Simulation summary

r2SCAN on r2SCAN+rVV10 geometries predicts that an O atom (in C5H7O2; bonded to C, and to Al of the surface; one of 2 alike) of reacted acetylacetone (enol) (split into C5H7O2 (on Al) and H (on O)) on bare amorphous Al2O3 (coverage 0.90 per nm²) (remark: one small patch, and a learned potential made the glass; other products may be lower) has a Bader charge of O (ground state) of -1.33 e, a Bader charge of O (with the core hole, counting its charge) of -0.78 e and an adsorbate's gain of Bader electrons with the core hole (which overstates the charge transfer) of 0.10.

DFT (r2SCAN) predicts that a Zn atom (with a share of the trapped electrons; neighbours O at 1.97, 1.99 and 2.21 Å; nearest metal Ga at 2.34 Å; 2.04 Å from the defect) at an O vacancy (charge 0; the missing O was bonded to 1 In, 1 Ga and 2 Zn; nearest metals Ga at 1.7 Å, Zn at 2.0 Å, In at 2.4 Å, Zn at 2.5 Å and Ga at 3.2 Å) in amorphous In-Ga-Zn oxide (In:Ga:Zn = 3:2:1) (remark: a learned potential made the glass) has a gain of s electrons in the atom's sphere (relative to the same atom without the defect) of 0.09.

r2SCAN ΔSCF on r2SCAN+rVV10 geometries predicts that a B atom (bonded to 3 Cl, and to O of the surface) of intact adsorbed BCl3 on hydroxylated monoclinic ZrO2(-111), with 4.5 bridging OH per nm² (coverage 0.75 per nm²) (remark: not checked against measurements; a bond of the surface opens) has a core-level B 1s binding-energy shift (relative to B bonded to 3 Cl in gaseous BCl3) of -2.00 eV, an initial-state part of the B 1s shift (relative to B bonded to 3 Cl in gaseous BCl3) of -0.56 eV and a final-state (screening) part of the B 1s shift (relative to B bonded to 3 Cl in gaseous BCl3) of -1.44 eV.

transition-state theory with Eckart tunneling on r2SCAN-D4//ωB97X-D3(BJ) (ωB97X-V for some structures) predicts that the gas-phase ligand exchange Ru(acac)2(CO)2 + BH3 → RuH(acac)(CO)2 + BH2OC(CH3)(CHC(CH3)(O)) (acac: acetylacetonate) (remark: not checked against measurements; overstated, as the saddle lies below the reactants) has a log10 of the rate constant in cm³ molecule⁻¹ s⁻¹ (100 °C, high-pressure limit) of -11.4, a log10 of the rate constant in cm³ molecule⁻¹ s⁻¹ (200 °C, high-pressure limit) of -11.9, a log10 of the rate constant in cm³ molecule⁻¹ s⁻¹ (300 °C, high-pressure limit) of -12.2 and a log10 of the rate constant in cm³ molecule⁻¹ s⁻¹ (400 °C, high-pressure limit) of -12.3.

DD-PBE0 on HSE06 geometries gives Ag on Si's site in alpha-quartz SiO2 in P3221 (charge +1, spin 1, about C1 symmetry, nucleus: O with 1 Si at 1.70 Å and 1 Ag at 2.23 Å, 2.94 Å from the atom with the most spin) (remark: a lower, rearranged state exists; may be spin-contaminated) an isotropic ¹⁷O hyperfine coupling a of -27.5 MHz, an axial ¹⁷O hyperfine coupling b (A∥ = a + 2b) of -69.0 MHz, a quadrupole coupling eQVzz/h of ¹⁷O of -15.2 MHz and a net spin on the atom (in its Voronoi cell) of 0.945 electrons.

DFT (r2SCAN) predicts that interstitial H near the interface of pseudomorphic Si on Si0.75Ge0.25(001) (6.8 Å into Si from interface 1, 2 Si bonds at q = +1, 1 Si bonds at q = -1) (remark: one site in one model; its depth differs with its charge; the same calculation in HSE06 missed its lab check) has an effective correlation energy U (charge 0) of -0.07 eV.

RPBE//rev-vdW-DF2 gives *Rh(CH2CHCH2)(CO)2 + *O → *Rh(CH2CHCH2)(CO) + *CO2 on Rh(100) (remark: this method puts whole depositions too far uphill) a reaction energy (each species adsorbed separately) of 0.51 eV.

DFT (r2SCAN) gives an In atom (bonded to 5 O and 1 H; to 5 O without the defect; 1.96 Å from the defect) at an O vacancy holding one H (charge -1; as H on metal; the missing O was bonded to 1 In and 2 Zn; nearest metals Zn at 1.8 Å, In at 1.9 Å, Zn at 1.9 Å, In at 3.1 Å and Ga at 3.5 Å) in amorphous In-Ga-Zn-O (In:Ga:Zn = 3:1:2) (remark: not checked against measurements; a learned potential made the glass; it may ionize in a larger cell; metals trap two of the electrons, and in HSE06 such forms are almost never as stable as charge +1; without the cell's charged background, about 0.2 eV higher per unit of positive charge; with the core hole its sign may differ) an initial-state In 1s binding-energy shift (relative to its element's mean in the defect-free film) of 0.24 eV and an initial-state In 1s binding-energy shift (relative to the same atom without the defect) of -0.17 eV.

r2SCAN on HSE06 geometries predicts that a complex of N on a lattice site and Mg on a lattice site in C in Fd-3m (charge 0, spin 1/2, about Cs symmetry, nucleus: C with 4 C at 1.49 to 1.56 Å and 1 Mg at 2.53 Å, 1.49 Å from the atom with the most spin, mean of 2 alike) (remark: in a test radical the isotropic part was over 25% off the all-electron value) has an isotropic ¹³C hyperfine coupling a of -14.8 MHz and an axial ¹³C hyperfine coupling b (A∥ = a + 2b) of 2.30 MHz.

DFT (PBEsol) gives the band of the C-H stretch of CH bonded to two C and Pt (4 modes per cell) at the reacting site after the step Pt(MeCp)Me3 → C9H15Pt* + H* (Pt(MeCp)Me3 dissociates at a C-H bond of the ring's methyl) on Ru(0001) with 0.25 ML of O in hcp hollows, (2×2) (in-plane cell area of 1.0 nm²) (remark: the product may have lower forms) a mean length of the stretching bonds of 1.091 Å.

B3LYP-D4/C-PCM predicts that the second saddle point on the path by which F⁻ cleaves the Mo–O bond of the MoO3 model compound MoO2(OH)-OMoO2OH in water (no further explicit waters, etchant at 1 mol/L, a path on which the metal first binds the new group; at this point: Mo-O breaks) (remark: the vibrations don't confirm a saddle) has a Mo-O distance (bond to the leaving group) of 3.142 Å and a magnitude of the imaginary frequency of 24 cm-1.

scalar-relativistic LDA gives an isolated pair of neutral Hf and Hg atoms (lowest electronic state found, relative to the separate atoms) (remark: not checked against measurements) an interaction energy (0.45 Å apart) of 7599.4 eV, an interaction energy (0.5 Å apart) of 5338.7 eV, an interaction energy (0.6 Å apart) of 2709.7 eV, an interaction energy (0.7 Å apart) of 1488.7 eV, an interaction energy (0.8 Å apart) of 855.1 eV and an interaction energy (0.9 Å apart) of 507.8 eV.

r2SCAN+rVV10 predicts that perovskite SrZrO3 with 1 Cd for Sr in 8 formula units (stress-free, space group Pm, pseudocubic axes a ≤ b ≤ c) (remark: this method missed its lab check; the cell is polar, so this may be a frozen ferroelectric's response) has a soft-mode frequency along a of 193 cm-1, a soft-mode frequency along b of 70 cm-1, a soft-mode frequency along c of 148 cm-1, a soft-mode share of the ionic permittivity along a of 0.20, a soft-mode share of the ionic permittivity along b of 0.10 and a soft-mode share of the ionic permittivity along c of 0.13.

DFT (r2SCAN) predicts that a freestanding 0.79-nm-thick (001)-oriented thin film of W2N in I41/amd (atomic layers: 12, termination: W on N (both surfaces), as-cut outer layer spacing: 0.14 Å) (remark: this method missed its lab check on elements' work functions) has a work function of 3.77 eV.

RPBE on r2SCAN geometries predicts that Co substituting for Nb in NbSi2 in P6222 (remark: not checked against measurements) has a solution energy (against bulk Co and bulk Nb) of 2.03 eV.

rev-vdW-DF2 predicts that CHCCCH adsorbed on RuAl(110) exposing both Al and Ru atoms has a shortest bond from adsorbate C to surface Ru of 2.08 Å, a shortest bond from adsorbate C to surface Al of 2.11 Å, a C-H bond length within the adsorbate of 1.10 Å and a longest C-C bond length within the adsorbate of 1.42 Å.